First-principles data

crystal; symmetry; case; observed; theory; remark; result
Ga4NAs2Sb; I-4; Te incorporated on the Sb sublattice (Te_Sb), sublattice concentration 1/4; -; r²SCAN; -; "unit-cell parameter a 5.538 Å; c 10.83 Å; mean distance between the dopant and its 4 nearest neighbours 2.671 Å; relative change in mean atomic volume 0.566 %"
Mn3CrCo4Ge4; C2/m; -; -; r²SCAN; -; "mean interatomic distance between manganese and its 14 nearest neighbouring atoms 2.694 Å; mean interatomic distance between chromium and its 14 nearest neighbouring atoms 2.697 Å"
Mg2Zn2Al; P4/mbm; -; -; LDA; -; volume 17.7 Å3/atom
Hf3Mn2Ir; P4/mmm; (110) slab, 8.9 Å thick film; -; PBEsol+DMFT; -; "maximum long-time d-shell magnetic moment in the paramagnetic phase 2.291 Bohr magnetons; maximum short-time (τ = 0) d-shell moment 2.816 Bohr magnetons"
InAu2Sb; P4/mmm; -; -; GGA-PBEsol; without LO-TO splitting; highest phonon wavenumber at q = 0 (without LO–TO splitting) 135 1/cm
alpha′-gallium(III) sulfide; Cc; -; band gap 3.4 eV; DD-r²SCANH; -; "calculated width of the largest electronic gap close to EF 3.408 eV; calculated highest occupied to lowest unoccupied eigenvalue gap 3.408 eV"
RbAgH2Br4; I222; (100) surface, 9.2 Å film; -; HSE; -; "slab thickness between the outermost nuclei 9.240 Å; separation of the closest pair of atoms 1.497 Å"
h-lithium manganese borate; -; neutral F interstitial (F_i), calculated in a cell of 36 atoms; -; r²SCAN+rVV10; "not the ground state; doubtful"; calculated width of the largest electronic gap close to EF 0.903 eV
Ra2CaWO6; Fm-3m; (110) slab, 12.0 Å thick film; -; MS0; -; conduction band minimum below the vacuum level 2.20 eV
ScPd2In2; P-3m1; (10-10) slab, 11.8 Å thick film; -; BEEF-vdW; -; calculated energy gap 0.00 eV
Cu2CdGeSSe3; Cm; (010) slab, 8.0 Å thick film; -; GGA-PBEsol; -; VBM depth below vacuum 5.42 eV
Li2SiGe3As6; P1; -; -; LDA; doubtful: it includes the strain energy of another functional's geometry; formation energy referenced to the Imm2 phases of LiGe2As3 and LiSi2As3 -0.116 meV per atom
Sc3RhAu2; P4/mmm; (110) slab, 9.3 Å thick film; -; GGA-PBEsol; -; surface energy 1.30 J/m²
Sc6SnPbS; P3m1; -; -; LDA (VWN); doubtful: it includes the strain energy of another functional's geometry; formation energy referenced to the P-3m1 phases of Sc6Sn2S and Sc6Pb2S 0.446 meV per atom
Zr6RuSi2; P-62m; -; -; GGA-PBEsol; -; formation energy from the elements -0.61 eV atom⁻¹
Y6CSe3S2; C2/m; (010) slab, 11.6 Å thick film; -; SCAN+rVV10; doubtful: it includes the strain energy of another functional's geometry; surface energy 1.14 J/m²
LaRhSn3; I4mm; (100) slab, 9.5 Å thick film; -; r²SCAN; -; density of states within about 0.2 eV of the Fermi energy 0.469 states/eV per atom
hafnia; Pmn21; (100) slab, 5.1 Å thick film; -; MS1; doubtful: it includes the strain energy of another functional's geometry; surface energy 1.90 J/m²
Zr3Au; P4/mmm; (110) slab, 4.5 Å thick film; -; r²SCAN; -; density of states within about 0.2 eV of the Fermi energy 1.220 states/eV per atom
cobalt phosphosulfide; P21/c; (010) slab, 13.4 Å thick film; -; SG4; -; VBM depth below vacuum 4.84 eV
L12 Fe3Ga; Pm-3m; Ca incorporated on the Ga sublattice (Ca_Ga), sublattice concentration 1/8; -; r²SCAN; -; "density of states within about 0.4 eV of the Fermi energy 0.484 states/eV per atom; electron spin polarization in an energy window around EF -45.55 %; total spin moment ms of the cell 58.39 Bohr magnetons; largest local magnetic moment (spin contribution) 2.587 Bohr magnetons"
Ca3CrN3; Cmcm; -; -; GGA-PBEsol; -; "density of states within about 0.4 eV of the Fermi energy 0.422 states/eV per atom; electron spin polarization in an energy window around EF 28.51 %"
Hg4SSeTe2; I-42m; neutral Hg vacancy (V_Hg), 32-atom supercell, referenced to the pure elements; -; HSE; doubtful: it includes the strain energy of another functional's geometry; energy of formation 2.33 eV
Sc3Sb2S; P-3m1; (10-10) surface, 13.6 Å film; -; HSEsol+SOC; doubtful: it includes the strain energy of another functional's geometry; surface energy 1.38 J/m²
PdSn5; Fmmm; Bi incorporated on the Sn sublattice (Bi_Sn) (site 1 of 3), sublattice concentration 1/20; -; r²SCAN; -; density of states within about 0.4 eV of the Fermi energy 0.427 states/eV per atom
ScNbP; Pnma; -; -; HSE; doubtful: it includes the strain energy of another functional's geometry; formation energy from the elements -1.22 eV atom⁻¹
Ba8Sr6Ir; R-3; -; -; r²SCAN; -; volume 58.5 Å3/atom
MgPd2Ag; P4/mmm; neutral Ag-on-Mg antisite, 32-atom cell, from the pure elements; -; r²SCAN+rVV10+SOC; -; energy of formation 1.52 eV
SrGaTaO5; C2/c; -; -; MS1; -; calculated energy gap 3.92 eV
NiAgCu2; I4/mmm; (100) slab, 7.5 Å thick film; -; HISS; -; WF 4.45 eV
MgHg2ZnTe4; P3m1; Ag incorporated on the Zn sublattice (Ag_Zn), sublattice concentration 1/4; -; mBEEF; doubtful: it includes the strain energy of another functional's geometry; energy of substitution 0.96 eV
Au3In2Sb; Cmcm; -; -; MGGAC; -; density of states within about 0.4 eV of the Fermi energy 0.334 states/eV per atom